Relaxed structures from a DFT study of interstitial N at the C core of the basal 30° Shockley partial in SiC (P63mc)

They can include metastable forms and reference structures, such as a clean host or a free molecule. Learned potentials proposed many of the starting structures, and made any amorphous part.

The defect in the dipole's cell (C448NSi448, charge -3), relaxed in r2SCAN:
897
Lattice="19.1785 -20.1684 -0.681 18.2296 20.1684 0.7312 0 0 12.3107" pbc="T T T"
Si 20.821 -2.2 0.13
C 15.406 -0.335 0.054
Si 11.797 0.249 0.082
C 17.261 -17.958 0.199
Si 20.833 -17.336 0.204
C 20.903 -5.355 0.241
Si 19.107 -4.729 0.226
C 13.746 -2.867 0.247
C 19.063 -2.836 0.153
C 24.437 -2.802 0.185
Si 15.487 -2.221 0.174
Si 26.21 -2.139 0.198
C 15.547 -15.436 0.289
C 20.881 -15.443 0.256
Si 19.111 -14.811 0.265
C 19.138 -12.915 0.294
C 24.498 -12.927 0.321
Si 15.583 -12.287 0.326
Si 20.925 -12.292 0.296
C 15.593 -10.406 0.324
C 20.932 -10.4 0.306
Si 17.368 -9.771 0.303
Si 22.715 -9.766 0.327
C 17.365 -7.881 0.283
C 22.709 -7.863 0.32
Si 15.581 -7.257 0.296
Si 20.92 -7.245 0.285
C 15.567 -5.378 0.264
Si 13.78 -4.749 0.299
Si 24.476 -4.699 0.279
C 13.803 -12.905 0.366
C 10.258 -10.391 0.428
C 26.288 -10.407 0.39
Si 12.037 -9.768 0.375
C 12.035 -7.894 0.353
Si 10.256 -7.271 0.41
Si 26.287 -7.217 0.396
C 10.255 -5.411 0.412
C 26.284 -5.302 0.361
Si 10.244 -2.26 0.414
C 10.228 -0.48 0.38
Si 28.072 -9.776 0.456
C 28.068 -7.859 0.481
Si 8.488 -4.768 0.507
Si 29.896 -4.703 0.547
C 31.673 -5.354 0.601
C 8.482 -2.906 0.567
C 29.939 -2.804 0.607
C 3.218 -2.843 0.675
Si 5.01 -2.216 0.661
Si 31.752 -2.195 0.695
Si 8.664 0.237 0.732
C 5.072 -0.325 0.758
C 31.876 -0.299 0.842
Si 3.328 0.309 0.785
Si 35.414 0.319 0.848
Si 30.14 0.343 0.914
C 3.417 2.202 0.884
C 8.82 2.131 1.018
C 30.199 2.241 1.029
Si 7.047 2.783 0.956
Si 33.735 2.845 0.967
C 7.08 4.689 1.008
Si 5.302 5.333 0.974
Si 7.113 7.851 1.048
Si 28.479 2.973 1.144
Si 10.696 5.277 1.129
Si 32.014 5.375 1.072
C 10.689 7.205 1.13
C 28.489 4.827 1.165
Si 26.709 5.424 1.242
C 26.708 7.299 1.233
Si 12.471 7.839 1.21
Si 28.487 7.91 1.174
C 12.465 9.748 1.22
Si 24.929 10.408 1.23
C 24.931 12.284 1.225
C 25.002 2.252 1.316
Si 12.525 2.77 1.345
C 12.501 4.68 1.258
C 23.184 4.753 1.323
Si 16.072 5.34 1.327
Si 21.404 5.373 1.343
C 16.053 7.242 1.285
C 21.386 7.265 1.311
Si 17.826 7.871 1.306
Si 23.154 7.901 1.286
C 17.819 9.763 1.296
C 23.151 9.778 1.269
Si 14.248 10.382 1.265
Si 19.597 10.399 1.296
C 14.253 12.286 1.286
C 19.604 12.291 1.305
Si 12.473 12.916 1.252
Si 17.829 12.913 1.314
Si 23.164 12.917 1.274
C 17.851 14.802 1.347
C 23.177 14.795 1.306
Si 16.082 15.435 1.345
Si 21.417 15.435 1.344
Si 25.076 0.352 1.438
C 14.357 2.184 1.416
C 19.713 2.215 1.426
Si 17.916 2.831 1.424
Si 23.225 2.865 1.371
C 17.867 4.724 1.357
C 16.127 17.331 1.408
Si 17.919 17.962 1.427
C 23.35 -0.298 1.525
Si 19.808 0.318 1.529
C 17.988 19.857 1.511
C 12.775 -0.364 1.649
C 18.067 -0.322 1.564
Si 14.495 0.282 1.585
C 19.923 -17.96 1.729
Si 18.163 -17.331 1.746
C 16.4 -2.847 1.718
C 21.739 -2.825 1.692
Si 18.149 -2.21 1.677
Si 23.504 -2.183 1.688
C 18.21 -15.441 1.799
Si 16.443 -14.806 1.827
Si 21.79 -14.817 1.805
C 21.815 -12.916 1.834
Si 18.25 -12.29 1.837
C 18.26 -10.404 1.841
Si 20.038 -9.769 1.84
C 14.703 -7.89 1.844
C 20.033 -7.873 1.825
Si 18.247 -7.252 1.815
C 18.23 -5.367 1.776
C 23.586 -5.337 1.82
Si 16.439 -4.736 1.786
Si 21.785 -4.719 1.774
C 27.209 -2.724 1.818
Si 12.848 -2.241 1.793
C 16.468 -12.914 1.856
Si 12.922 -12.272 1.915
Si 23.606 -12.299 1.857
C 12.929 -10.399 1.906
C 23.609 -10.398 1.873
Si 14.704 -9.771 1.867
Si 25.395 -9.766 1.919
C 25.39 -7.851 1.924
Si 12.922 -7.268 1.88
Si 23.6 -7.233 1.863
C 12.917 -5.403 1.86
Si 11.138 -4.782 1.938
Si 27.193 -4.658 1.907
C 11.12 -2.927 1.935
Si 9.367 -9.764 1.976
C 9.367 -7.893 1.961
Si 7.594 -7.265 2.026
Si 28.967 -7.23 2.038
C 7.599 -5.4 2.053
C 28.977 -5.321 2.055
Si 5.844 -4.742 2.115
Si 7.653 -2.239 2.142
Si 29.051 -2.162 2.147
Si 32.581 -4.727 2.165
C 5.863 -2.858 2.181
C 32.629 -2.828 2.233
Si 2.354 -2.208 2.227
Si 34.428 -2.204 2.273
C 7.716 -0.354 2.265
C 2.418 -0.313 2.308
Si 0.668 0.316 2.327
Si 5.99 0.288 2.315
Si 27.636 0.55 2.349
C 34.511 -0.308 2.373
Si 32.758 0.327 2.408
Si 4.339 2.819 2.443
C 29.273 -0.295 2.458
C 6.104 2.183 2.462
C 32.839 2.217 2.5
C 4.385 4.716 2.497
Si 9.784 2.701 2.626
Si 31.089 2.861 2.57
C 9.791 4.639 2.637
C 31.122 4.749 2.617
Si 8.003 5.295 2.57
C 8.006 7.218 2.593
C 27.62 2.369 2.707
Si 29.368 5.421 2.696
C 29.375 7.295 2.705
Si 9.794 7.836 2.66
C 9.787 9.75 2.685
Si 11.569 10.383 2.75
Si 25.852 2.919 2.826
C 25.828 4.791 2.799
Si 13.387 5.309 2.806
Si 24.054 5.399 2.846
C 13.374 7.223 2.765
C 24.044 7.283 2.823
Si 15.151 7.855 2.813
Si 20.493 7.885 2.848
Si 25.818 7.91 2.779
C 15.144 9.754 2.81
C 20.487 9.77 2.833
C 25.817 9.78 2.761
Si 16.925 10.389 2.832
Si 22.265 10.407 2.813
C 11.57 12.296 2.776
C 16.931 12.288 2.847
C 22.27 12.293 2.816
Si 15.153 12.91 2.835
Si 20.499 12.918 2.845
C 11.621 2.131 2.875
C 22.363 2.23 2.929
Si 15.233 2.811 2.95
C 15.192 4.709 2.868
C 20.53 4.736 2.893
Si 18.744 5.357 2.889
C 18.723 7.254 2.851
C 15.177 14.804 2.868
C 20.518 14.802 2.878
Si 18.753 15.436 2.895
C 26.058 -0.248 2.992
Si 22.451 0.334 3.043
C 17.047 2.205 2.974
Si 20.579 2.846 2.95
C 18.792 17.329 2.954
C 15.434 -0.332 3.131
C 20.711 -0.313 3.086
Si 17.159 0.307 3.088
C 19.061 -2.836 3.23
Si 20.818 -2.2 3.208
Si 11.853 0.227 3.187
C 17.262 -17.958 3.275
Si 20.831 -17.335 3.281
C 20.88 -15.442 3.334
Si 19.11 -14.81 3.342
C 15.571 -5.38 3.341
C 20.902 -5.356 3.319
Si 19.107 -4.729 3.303
C 13.761 -2.87 3.324
C 24.453 -2.789 3.262
Si 15.495 -2.218 3.251
Si 26.238 -2.119 3.282
C 15.548 -15.436 3.366
C 13.804 -12.906 3.443
C 19.137 -12.915 3.372
C 24.497 -12.926 3.399
Si 15.583 -12.288 3.403
Si 20.924 -12.292 3.373
C 15.594 -10.407 3.401
C 20.932 -10.399 3.383
Si 17.369 -9.771 3.38
Si 22.714 -9.766 3.405
C 12.036 -7.896 3.431
C 17.366 -7.882 3.36
C 22.708 -7.864 3.397
Si 15.583 -7.258 3.374
Si 20.92 -7.245 3.362
C 26.285 -5.302 3.437
Si 13.784 -4.749 3.38
Si 24.482 -4.692 3.357
C 10.257 -10.391 3.506
C 26.287 -10.406 3.467
Si 12.037 -9.769 3.452
Si 28.072 -9.776 3.533
Si 10.256 -7.273 3.49
Si 26.287 -7.216 3.472
C 10.256 -5.415 3.498
Si 10.271 -2.364 3.529
C 28.068 -7.859 3.558
Si 8.485 -4.776 3.591
Si 29.894 -4.704 3.63
C 31.672 -5.354 3.68
C 8.482 -2.913 3.653
C 29.935 -2.806 3.697
Si 5.005 -2.216 3.741
C 3.215 -2.843 3.752
Si 31.747 -2.19 3.779
C 5.065 -0.323 3.837
C 10.279 -0.54 3.861
C 31.856 -0.296 3.938
Si 8.618 0.238 3.858
Si 3.325 0.311 3.862
Si 35.418 0.319 3.922
Si 30.1 0.351 4.009
C 3.414 2.204 3.961
Si 7.041 2.784 4.038
Si 33.736 2.845 4.043
C 8.816 2.127 4.1
C 30.202 2.239 4.113
C 7.079 4.689 4.087
Si 5.301 5.334 4.053
Si 32.015 5.375 4.149
Si 7.112 7.852 4.126
Si 28.473 2.929 4.231
C 28.485 4.802 4.247
Si 10.694 5.277 4.209
C 10.689 7.205 4.207
C 12.497 4.669 4.336
Si 26.711 5.418 4.32
C 26.709 7.295 4.311
Si 12.471 7.84 4.287
Si 28.486 7.911 4.252
C 12.465 9.748 4.298
C 23.151 9.778 4.346
Si 14.248 10.382 4.343
Si 24.929 10.409 4.309
C 24.932 12.286 4.306
Si 12.473 12.916 4.33
C 25.001 2.261 4.391
Si 12.511 2.747 4.435
Si 23.226 2.866 4.447
C 17.869 4.724 4.435
C 23.184 4.754 4.4
Si 16.073 5.34 4.405
Si 21.404 5.373 4.42
C 16.054 7.242 4.363
C 21.385 7.265 4.389
Si 17.826 7.871 4.384
Si 23.154 7.901 4.364
C 17.819 9.763 4.373
Si 19.597 10.399 4.374
C 14.253 12.287 4.364
C 19.604 12.292 4.383
Si 17.829 12.913 4.391
Si 23.164 12.917 4.352
C 17.851 14.802 4.424
C 23.177 14.795 4.385
Si 16.082 15.435 4.422
Si 21.416 15.435 4.423
Si 25.115 0.369 4.499
C 14.357 2.188 4.493
C 19.715 2.215 4.504
Si 17.918 2.831 4.502
C 16.128 17.331 4.483
Si 17.921 17.962 4.503
C 18.072 -0.322 4.645
C 23.369 -0.29 4.586
Si 19.81 0.318 4.609
C 17.992 19.858 4.582
C 12.822 -0.344 4.74
Si 14.505 0.283 4.657
C 19.92 -17.959 4.806
Si 18.161 -17.33 4.823
C 16.405 -2.849 4.797
C 21.741 -2.822 4.767
Si 18.152 -2.21 4.755
Si 23.508 -2.175 4.761
C 18.208 -15.44 4.876
Si 16.442 -14.806 4.905
Si 21.787 -14.814 4.883
C 16.468 -12.915 4.934
C 21.813 -12.914 4.912
Si 18.249 -12.29 4.915
Si 23.605 -12.297 4.935
C 18.26 -10.404 4.918
Si 14.706 -9.774 4.944
Si 20.039 -9.769 4.918
C 14.707 -7.895 4.922
C 20.034 -7.874 4.903
Si 18.249 -7.252 4.893
Si 23.6 -7.233 4.939
C 12.927 -5.416 4.937
C 18.233 -5.368 4.854
C 23.587 -5.337 4.895
Si 16.442 -4.737 4.863
Si 21.786 -4.718 4.851
C 27.2 -2.734 4.9
Si 12.858 -2.225 4.868
Si 12.923 -12.272 4.992
C 12.929 -10.4 4.984
C 23.609 -10.397 4.951
Si 25.395 -9.765 4.996
C 9.364 -7.897 5.039
C 25.39 -7.85 5.001
Si 12.926 -7.273 4.958
Si 11.152 -4.781 5.031
Si 27.19 -4.662 4.985
C 11.156 -2.957 5.038
Si 9.366 -9.766 5.053
Si 7.596 -7.26 5.108
Si 28.966 -7.232 5.116
C 7.601 -5.393 5.138
C 28.974 -5.325 5.133
Si 5.843 -4.74 5.195
Si 32.583 -4.728 5.241
Si 7.64 -2.229 5.229
Si 29.022 -2.151 5.226
C 5.853 -2.859 5.259
C 32.634 -2.831 5.308
Si 2.349 -2.207 5.305
Si 34.432 -2.204 5.349
N 10.306 -0.508 5.335
C 2.409 -0.312 5.383
C 7.672 -0.348 5.377
C 34.521 -0.308 5.447
Si 0.662 0.317 5.403
Si 5.961 0.294 5.41
C 29.161 -0.265 5.519
Si 32.771 0.329 5.476
C 6.09 2.189 5.541
Si 4.33 2.824 5.522
C 32.843 2.219 5.577
Si 31.094 2.863 5.643
C 4.38 4.721 5.576
Si 8 5.3 5.65
Si 9.771 2.706 5.71
C 9.785 4.647 5.714
C 31.124 4.75 5.694
C 8.005 7.221 5.67
Si 9.793 7.837 5.737
C 27.591 2.372 5.78
Si 29.37 5.423 5.765
C 13.375 7.223 5.84
C 29.376 7.296 5.779
C 9.787 9.751 5.762
C 25.816 9.779 5.839
Si 11.569 10.384 5.827
Si 25.838 2.93 5.901
C 15.193 4.709 5.945
C 25.822 4.798 5.879
Si 13.388 5.309 5.878
Si 24.05 5.402 5.923
C 18.723 7.254 5.929
C 24.042 7.285 5.9
Si 15.151 7.856 5.89
Si 20.494 7.884 5.926
Si 25.817 7.909 5.856
C 15.144 9.754 5.888
C 20.487 9.77 5.911
Si 16.925 10.389 5.91
Si 22.264 10.407 5.891
C 11.57 12.296 5.854
C 16.932 12.288 5.925
C 22.269 12.293 5.894
Si 15.154 12.91 5.913
Si 20.499 12.917 5.922
C 15.178 14.803 5.945
C 25.951 -0.286 6.048
C 11.591 2.131 5.969
C 17.049 2.204 6.05
C 22.366 2.23 6.007
Si 15.235 2.81 6.022
Si 20.581 2.845 6.028
C 20.531 4.736 5.971
Si 18.744 5.357 5.967
C 20.516 14.802 5.956
Si 18.751 15.436 5.973
C 18.789 17.329 6.032
Si 22.462 0.335 6.114
Si 27.591 0.554 6.144
C 15.442 -0.339 6.205
C 20.719 -0.312 6.164
Si 17.163 0.306 6.166
C 19.063 -2.836 6.309
C 24.436 -2.802 6.34
Si 15.498 -2.222 6.328
Si 20.821 -2.2 6.286
Si 11.616 0.187 6.292
C 17.261 -17.958 6.354
Si 20.827 -17.332 6.36
C 15.547 -15.436 6.445
C 20.877 -15.439 6.412
Si 19.108 -14.809 6.42
C 19.136 -12.913 6.45
C 17.368 -7.884 6.438
Si 20.92 -7.245 6.44
C 15.576 -5.383 6.419
C 20.903 -5.355 6.397
Si 19.108 -4.729 6.381
Si 24.475 -4.699 6.435
C 13.77 -2.877 6.401
Si 26.21 -2.139 6.353
C 13.803 -12.906 6.521
C 24.494 -12.922 6.476
Si 15.583 -12.288 6.481
Si 20.923 -12.29 6.451
C 15.594 -10.408 6.479
C 20.932 -10.398 6.461
C 26.287 -10.405 6.545
Si 12.037 -9.77 6.53
Si 17.369 -9.772 6.458
Si 22.715 -9.765 6.483
C 12.036 -7.898 6.508
C 22.709 -7.863 6.475
Si 15.586 -7.26 6.451
C 26.283 -5.302 6.517
Si 13.79 -4.754 6.452
C 10.257 -10.392 6.584
Si 28.072 -9.776 6.611
C 28.068 -7.859 6.637
Si 10.254 -7.275 6.566
Si 26.286 -7.216 6.551
C 10.255 -5.426 6.568
Si 10.241 -2.055 6.567
Si 8.508 -4.734 6.661
Si 29.896 -4.703 6.703
C 8.497 -2.86 6.723
C 31.673 -5.354 6.756
C 3.209 -2.844 6.83
C 29.939 -2.804 6.762
Si 4.995 -2.213 6.82
Si 31.752 -2.195 6.85
C 5.032 -0.321 6.919
Si 3.304 0.314 6.94
C 31.876 -0.3 6.997
Si 8.619 0.247 6.979
Si 35.414 0.32 7.001
C 3.407 2.207 7.04
Si 30.141 0.343 7.069
Si 7.026 2.794 7.114
Si 33.735 2.845 7.121
Si 5.296 5.34 7.131
C 8.788 2.152 7.173
C 30.2 2.241 7.184
C 7.07 4.699 7.165
Si 32.014 5.375 7.227
Si 7.111 7.853 7.203
Si 28.479 2.972 7.299
C 28.489 4.826 7.32
Si 10.697 5.278 7.281
C 10.69 7.207 7.285
Si 28.487 7.909 7.329
C 12.502 4.677 7.408
Si 26.709 5.423 7.397
C 16.053 7.242 7.441
C 26.708 7.298 7.389
Si 12.472 7.84 7.364
Si 23.154 7.901 7.442
C 12.465 9.749 7.375
C 23.151 9.778 7.424
Si 14.248 10.382 7.42
Si 24.929 10.408 7.386
C 14.253 12.287 7.442
C 24.93 12.285 7.382
Si 12.473 12.917 7.408
Si 23.163 12.917 7.43
C 25.002 2.252 7.472
Si 12.519 2.759 7.485
Si 23.225 2.865 7.527
C 17.868 4.724 7.513
C 23.184 4.753 7.478
Si 16.072 5.34 7.482
Si 21.404 5.373 7.498
C 21.385 7.265 7.467
Si 17.826 7.871 7.461
C 17.819 9.763 7.451
Si 19.597 10.399 7.451
C 19.603 12.291 7.46
Si 17.829 12.913 7.469
C 17.851 14.803 7.502
C 23.174 14.794 7.462
Si 16.081 15.435 7.5
Si 21.414 15.435 7.5
C 10.161 -0.433 7.622
Si 25.076 0.352 7.593
C 14.357 2.18 7.563
C 19.714 2.215 7.582
Si 17.917 2.83 7.578
C 16.127 17.331 7.562
Si 17.919 17.962 7.581
C 18.069 -0.323 7.726
C 23.35 -0.298 7.682
Si 14.505 0.274 7.706
Si 19.809 0.318 7.688
C 17.989 19.858 7.661
C 21.738 -2.825 7.848
Si 18.151 -2.21 7.835
Si 23.504 -2.183 7.844
C 12.818 -0.389 7.783
C 19.918 -17.958 7.885
Si 18.16 -17.329 7.901
C 18.232 -5.368 7.933
Si 16.442 -4.737 7.942
Si 21.785 -4.719 7.93
C 16.404 -2.849 7.879
Si 12.855 -2.259 7.938
C 18.208 -15.439 7.954
Si 16.442 -14.805 7.983
Si 21.785 -14.812 7.962
C 16.468 -12.914 8.013
C 21.812 -12.912 7.99
Si 18.249 -12.29 7.993
Si 23.605 -12.297 8.013
C 18.26 -10.404 7.997
C 23.609 -10.397 8.03
Si 14.706 -9.774 8.022
Si 20.039 -9.768 7.996
C 14.707 -7.895 7.999
C 20.034 -7.874 7.981
Si 12.926 -7.272 8.033
Si 18.249 -7.252 7.971
Si 23.599 -7.233 8.019
C 12.927 -5.414 8.011
C 23.586 -5.337 7.976
C 27.209 -2.724 7.974
Si 12.922 -12.272 8.071
C 12.929 -10.4 8.062
Si 9.366 -9.764 8.131
Si 25.395 -9.765 8.074
C 9.364 -7.895 8.117
C 25.39 -7.85 8.079
Si 11.148 -4.782 8.074
Si 27.193 -4.658 8.062
C 11.145 -2.963 8.06
Si 7.596 -7.255 8.177
Si 28.967 -7.23 8.193
C 7.601 -5.387 8.2
C 28.977 -5.321 8.21
Si 5.842 -4.738 8.268
Si 32.581 -4.727 8.32
C 5.847 -2.858 8.336
Si 7.627 -2.213 8.292
Si 29.051 -2.162 8.303
C 32.629 -2.828 8.388
Si 2.347 -2.207 8.384
Si 34.429 -2.204 8.429
C 2.402 -0.312 8.466
C 7.59 -0.335 8.459
C 34.513 -0.308 8.528
Si 0.658 0.318 8.483
Si 5.917 0.303 8.487
Si 27.636 0.55 8.505
C 29.273 -0.295 8.614
Si 32.758 0.328 8.563
C 6.081 2.197 8.621
Si 4.325 2.83 8.602
C 32.84 2.218 8.656
Si 31.089 2.861 8.725
C 4.377 4.724 8.654
Si 8.002 5.297 8.724
C 8.006 7.219 8.748
Si 9.788 2.706 8.771
C 9.792 4.643 8.79
C 31.122 4.748 8.772
Si 9.794 7.837 8.814
C 9.787 9.751 8.84
C 27.621 2.368 8.863
Si 29.368 5.42 8.851
C 13.375 7.225 8.918
C 29.375 7.295 8.86
Si 25.818 7.909 8.934
C 25.816 9.779 8.916
Si 11.57 10.384 8.905
C 11.57 12.296 8.932
C 11.635 2.143 9.028
Si 25.852 2.919 8.981
C 15.192 4.707 9.022
C 20.53 4.736 9.049
C 25.828 4.791 8.955
Si 13.389 5.312 8.953
Si 18.744 5.357 9.045
Si 24.054 5.399 9.001
C 18.723 7.254 9.007
C 24.044 7.283 8.978
Si 15.152 7.856 8.968
Si 20.493 7.885 9.003
C 15.144 9.755 8.965
C 20.487 9.77 8.988
Si 16.925 10.39 8.988
Si 22.264 10.407 8.968
C 16.932 12.288 9.003
C 22.269 12.293 8.972
Si 15.153 12.91 8.991
Si 20.498 12.917 9
C 15.177 14.804 9.023
C 20.515 14.802 9.034
C 26.058 -0.248 9.147
C 17.045 2.204 9.128
C 22.362 2.23 9.085
Si 15.232 2.807 9.095
Si 20.579 2.846 9.106
Si 18.751 15.435 9.051
C 18.788 17.329 9.11
C 10.218 -0.519 9.187
C 20.711 -0.313 9.245
Si 17.151 0.305 9.246
Si 22.45 0.334 9.2
C 15.418 -0.334 9.289
Si 11.864 0.239 9.268
C 17.261 -17.958 9.431
Si 20.826 -17.332 9.438
C 19.061 -2.837 9.388
C 24.453 -2.789 9.417
Si 15.492 -2.22 9.408
Si 20.818 -2.2 9.365
Si 26.238 -2.12 9.437
C 15.547 -15.436 9.522
C 20.877 -15.44 9.49
Si 19.108 -14.809 9.499
C 19.136 -12.914 9.528
Si 20.923 -12.291 9.53
C 20.931 -10.399 9.539
Si 17.369 -9.771 9.536
C 17.366 -7.882 9.516
Si 15.583 -7.259 9.528
Si 20.92 -7.245 9.519
C 15.571 -5.381 9.497
C 20.902 -5.356 9.476
Si 13.783 -4.753 9.531
Si 19.107 -4.729 9.46
Si 24.482 -4.692 9.512
C 13.759 -2.875 9.486
C 13.804 -12.906 9.599
C 24.498 -12.927 9.554
Si 15.583 -12.287 9.559
C 15.593 -10.407 9.558
C 26.288 -10.406 9.623
Si 12.037 -9.769 9.607
Si 22.714 -9.766 9.561
C 12.036 -7.895 9.585
C 22.708 -7.864 9.554
Si 10.255 -7.271 9.642
Si 26.287 -7.216 9.628
C 10.254 -5.414 9.642
C 26.286 -5.302 9.593
Si 10.271 -2.33 9.594
C 10.257 -10.39 9.661
Si 28.072 -9.776 9.688
C 28.068 -7.859 9.714
Si 8.487 -4.765 9.734
C 31.672 -5.354 9.835
Si 29.894 -4.705 9.785
C 8.486 -2.901 9.79
C 3.209 -2.844 9.909
C 29.935 -2.806 9.853
Si 4.995 -2.212 9.895
Si 31.747 -2.19 9.935
Si 8.648 0.222 9.948
C 5.019 -0.321 10.004
Si 3.298 0.314 10.025
C 31.856 -0.296 10.094
Si 35.416 0.32 10.079
C 3.405 2.208 10.12
Si 30.101 0.351 10.164
C 8.832 2.115 10.249
Si 7.046 2.777 10.188
Si 33.735 2.845 10.199
C 7.083 4.685 10.241
Si 5.302 5.333 10.207
C 30.202 2.239 10.268
Si 32.015 5.375 10.305
Si 7.113 7.852 10.281
Si 28.473 2.929 10.386
C 28.485 4.802 10.402
Si 10.696 5.28 10.36
C 10.69 7.207 10.363
Si 12.472 7.84 10.442
Si 28.486 7.912 10.407
C 25.001 2.261 10.546
C 12.502 4.683 10.487
Si 26.711 5.418 10.475
C 16.053 7.241 10.518
C 21.385 7.265 10.544
C 26.709 7.295 10.466
Si 17.826 7.871 10.539
Si 23.154 7.901 10.519
C 12.465 9.749 10.453
C 17.818 9.763 10.529
C 23.151 9.779 10.501
Si 14.248 10.382 10.498
Si 19.597 10.399 10.529
Si 24.93 10.41 10.462
C 14.253 12.287 10.52
C 19.603 12.291 10.538
C 24.932 12.288 10.457
Si 12.473 12.916 10.486
Si 17.829 12.913 10.547
Si 23.164 12.918 10.506
C 23.175 14.795 10.539
C 14.356 2.186 10.644
Si 12.526 2.775 10.572
Si 23.226 2.866 10.602
C 17.867 4.723 10.591
C 23.184 4.754 10.555
Si 16.072 5.338 10.559
Si 21.404 5.373 10.575
C 17.851 14.802 10.58
Si 16.082 15.435 10.578
Si 21.414 15.435 10.577
C 16.127 17.331 10.64
C 23.37 -0.29 10.742
Si 25.116 0.369 10.654
C 19.712 2.215 10.66
Si 17.915 2.83 10.656
Si 17.919 17.962 10.66
C 17.99 19.858 10.741
C 18.063 -0.323 10.804
Si 14.482 0.284 10.803
Si 19.805 0.318 10.766
C 21.742 -2.822 10.923
Si 18.148 -2.211 10.913
Si 23.508 -2.175 10.916
C 12.754 -0.356 10.874
C 19.919 -17.959 10.964
Si 18.161 -17.33 10.98
C 18.208 -15.44 11.033
Si 21.789 -14.816 11.038
Si 18.247 -7.252 11.049
C 18.23 -5.367 11.01
Si 16.439 -4.736 11.019
Si 21.787 -4.718 11.006
C 16.4 -2.847 10.956
Si 12.842 -2.239 11.014
Si 16.442 -14.806 11.061
C 16.468 -12.914 11.091
C 21.815 -12.915 11.067
Si 12.923 -12.271 11.147
Si 18.249 -12.29 11.071
Si 23.607 -12.299 11.09
C 12.929 -10.399 11.139
C 18.26 -10.403 11.075
C 23.61 -10.398 11.107
Si 14.704 -9.771 11.1
Si 20.038 -9.769 11.074
C 14.702 -7.89 11.077
C 20.033 -7.874 11.059
Si 12.92 -7.268 11.112
Si 23.6 -7.233 11.095
C 12.914 -5.402 11.092
C 23.587 -5.337 11.05
Si 27.19 -4.662 11.14
C 27.2 -2.734 11.055
Si 9.367 -9.764 11.209
Si 25.395 -9.766 11.152
C 9.366 -7.894 11.194
C 25.39 -7.85 11.157
Si 11.136 -4.774 11.161
C 11.117 -2.915 11.158
Si 7.595 -7.262 11.258
Si 28.966 -7.232 11.271
C 7.598 -5.397 11.284
C 28.974 -5.325 11.289
Si 5.843 -4.741 11.345
Si 32.583 -4.728 11.397
C 5.86 -2.858 11.408
Si 7.65 -2.236 11.367
Si 29.022 -2.151 11.382
C 32.634 -2.831 11.464
Si 2.349 -2.207 11.463
Si 34.432 -2.204 11.505
C 7.695 -0.356 11.48
Si 5.973 0.288 11.534
C 2.404 -0.313 11.551
C 34.52 -0.308 11.604
Si 0.659 0.317 11.565
Si 32.77 0.329 11.632
C 29.161 -0.265 11.674
C 6.102 2.182 11.694
C 32.843 2.219 11.733
Si 4.337 2.82 11.675
C 4.384 4.717 11.73
Si 31.093 2.863 11.799
C 31.123 4.75 11.849
Si 8.004 5.295 11.802
C 8.007 7.218 11.825
C 27.592 2.372 11.936
Si 9.791 2.701 11.858
C 9.793 4.641 11.867
Si 29.37 5.423 11.921
C 29.376 7.296 11.934
Si 9.794 7.837 11.892
C 9.787 9.751 11.918
C 25.822 4.798 12.034
Si 13.389 5.313 12.035
C 13.375 7.225 11.997
Si 15.152 7.856 12.046
Si 25.817 7.91 12.011
C 15.144 9.755 12.043
C 25.816 9.78 11.993
Si 11.57 10.383 11.983
Si 22.265 10.407 12.046
C 11.57 12.295 12.01
C 22.27 12.293 12.049
C 11.633 2.154 12.11
Si 25.838 2.93 12.056
C 15.191 4.708 12.101
C 20.531 4.736 12.126
Si 18.744 5.357 12.122
Si 24.051 5.403 12.079
C 18.723 7.254 12.084
C 24.042 7.285 12.056
Si 20.493 7.884 12.081
C 20.487 9.77 12.066
Si 16.925 10.39 12.066
C 16.932 12.288 12.081
Si 15.154 12.91 12.069
Si 20.499 12.917 12.078
C 15.178 14.803 12.101
C 20.517 14.802 12.112
Si 18.752 15.435 12.129
C 25.952 -0.286 12.203
C 17.043 2.203 12.206
C 22.366 2.23 12.162
Si 15.232 2.809 12.179
Si 20.58 2.845 12.184
C 18.789 17.329 12.189
C 20.719 -0.312 12.318
Si 17.146 0.305 12.322
Si 22.462 0.335 12.268
Si 27.591 0.554 12.3
